Calculated properties

| crystal | system | functional | remark | calculated electronic band gap (counting any defect levels) [eV] |
|---|---|---|---|---|
| ZnO:Mg (33.3 cat%), layered hexagonal structure with the layers fixed flat | pinned to the wurtzite polymorph's (0001) surface mesh, biaxial in-plane strain of +1%, cation disorder from a single Zn32Mg16O48 SQS | r²SCAN+rVV10 | the same calculation in HSE06 missed its lab check | 2.39 |